Computed values

We ran WC on ordered Hf0.5Ti0.5Si2 (space group No. 22) and found that its DOS within ~0.4 eV of EF is 0.345 states/eV per atom.

When BaPt5 (space group No. 191) is calculated with rSCAN, the DOS within ~0.4 eV of EF is 0.680 states/eV per atom.

We ran PBE on a neutral S antisite on the Se site (site 1 of 2) in ordered NbS1.5Se0.5 (space group No. 156) (36 atoms per supercell) (remark: doubtful) and found that its DOS within ~0.4 eV of EF is 0.679 states/eV per atom.

When a Sn-for-Si substitution (site 5 of 5) in Co4NiSi10 (space group No. 166) (Sn doping level: 10%) is calculated with LDA, the DOS within ~0.4 eV of EF is 0.305 states/eV per atom.

We ran r2SCAN on NiRuSi4 (space group P4/mmm) and found that its DOS within ~0.4 eV of EF is 0.304 states/eV per atom.

When a Sn-for-In substitution in In2Ga4P3Sb3 (space group No. 25) (1 out of 4) is calculated with r2SCAN (remark: doubtful), the DOS within ~0.4 eV of EF is 0.154 states/eV per atom.

When C substituting for N in TaN (space group P63/mmc) (1 in 18) is calculated with LAK, the DOS within ~0.4 eV of EF is 0.174 states/eV per atom.

When RuNbO4 (space group No. 65) is calculated with BLYP, the DOS within ~0.4 eV of EF is 0.634 states/eV per atom and the largest on-site spin moment is 0.001 μ_B.

We ran PBE on SrCaZr2Al8 (space group Cm) and found that its DOS within ~0.4 eV of EF is 0.478 states/eV per atom.

When Rb2BiAsO6 (space group Fm-3m) is calculated with PBE, the DOS within ~0.4 eV of EF is 0.477 states/eV per atom.

When Ni substituting for Co in Co (space group Fm-3m) (12.5% Ni) is calculated with AM05, the DOS within ~0.4 eV of EF is 1.051 states/eV per atom, the spin polarisation near the Fermi level is -67.54 %, the total spin moment ms of the cell is 12.1 μ_B and the largest on-site spin moment is 1.699 μ_B.

We ran AM05 on HfVB4 (space group No. 71) and found that its DOS within ~0.4 eV of EF is 0.350 states/eV per atom.

When V3MoCo4Si4 (space group No. 215) is calculated with RPBE (remark: doubtful), the DOS within ~0.4 eV of EF is 0.430 states/eV per atom.

We ran r2SCAN on cubic perovskite ScRh3B and found that its DOS within ~0.4 eV of EF is 0.506 states/eV per atom.

We ran PBE on a neutral Ga antisite on the Sb site (site 2 of 2) in Ga3PSb2 (space group No. 156) (24 atoms per supercell) (remark: doubtful) and found that its DOS within ~0.4 eV of EF is 0.182 states/eV per atom.

When ordered Ta0.75Nb0.25 (space group No. 225) is calculated with PBE, the DOS within ~0.4 eV of EF is 1.299 states/eV per atom.

We ran PBEsol on W substituting for Nb in C15 NbCr2 (space group Fd-3m) (1 in 8) (remark: doubtful) and found that its DOS within ~0.4 eV of EF is 1.072 states/eV per atom.

We ran vdW-DF2 on pyrite IrO2 and found that its DOS within ~0.4 eV of EF is 0.627 states/eV per atom.

When YSb (space group Immm) is calculated with r²SCAN+rVV10, the DOS within ~0.4 eV of EF is 0.130 states/eV per atom.

When a neutral vacancy on the Au sublattice in Na2AuSn (space group No. 216) (32 atoms per supercell) is calculated with WC, the DOS within ~0.4 eV of EF is 0.355 states/eV per atom.

When a S-for-As substitution in ordered GaAs0.5Sb0.5 (space group No. 156) (S doping level: 25%) is calculated with r²SCAN+D3(BJ), the DOS within ~0.4 eV of EF is 0.192 states/eV per atom.

We ran PBE on a Ga-for-Fe substitution (site 2 of 2) in FeCoSi (space group No. 164) (25% Ga-doped, at a (0001) biaxial strain of -1.2% (ordered structure's axes)) and found that its DOS within ~0.4 eV of EF is 0.633 states/eV per atom, its spin polarisation near the Fermi level is 4.10 %, its total spin moment ms of the cell is 7.364 μ_B and its largest on-site spin moment is 2.763 μ_B.

When ordered Sn0.1Ge0.7Si0.2 (space group No. 8) is calculated with PBEsol, the DOS within ~0.4 eV of EF is 0.070 states/eV per atom.

We ran PBE on a neutral vacancy on the N sublattice in TiNbN2 (space group No. 187) (36 atoms per supercell) and found that its DOS within ~0.4 eV of EF is 0.469 states/eV per atom.

We ran PBE on an In-for-Al substitution (site 1 of 2) in ordered NiGa0.25Al0.75 (space group No. 123) (In doping level: 8.33%) and found that its DOS within ~0.4 eV of EF is 0.441 states/eV per atom.

We ran PBE on WTi3O8 (space group No. 65) (remark: doubtful) and found that its DOS within ~0.4 eV of EF is 0.497 states/eV per atom and its spin polarisation near the Fermi level is 16.89 %.

We ran r2SCAN on a Ga-for-Ge substitution (next to 3 Ge and 1 Sn) in SnGe2C (space group No. 160) (1 out of 14) and found that its DOS within ~0.4 eV of EF is 0.097 states/eV per atom.

When WHfSe2Te2 (space group No. 187) is calculated with LDA, the DOS within ~0.4 eV of EF is 0.441 states/eV per atom.

We ran r2SCAN on a neutral O vacancy in MoO3 (space group Pm-3m) (32-atom cell) and found that its DOS within ~0.4 eV of EF is 0.153 states/eV per atom.

We ran PBEsol on a Sn-for-vanadium substitution in rock-salt VO (1 out of 16) and found that its DOS within ~0.4 eV of EF is 0.617 states/eV per atom, its spin polarisation near the Fermi level is 2.42 %, its total spin moment ms of the cell is 2.191 μ_B and its largest on-site spin moment is 1.991 μ_B.

We ran r2SCAN on V2AlC MAX phase and found that its DOS within ~0.4 eV of EF is 0.522 states/eV per atom.

We ran PBEsol on a Mn-for-Mo substitution in ordered W0.5Mo0.5N (space group No. 156) (Mn doping level: 25%) (remark: doubtful) and found that its DOS within ~0.4 eV of EF is 0.544 states/eV per atom.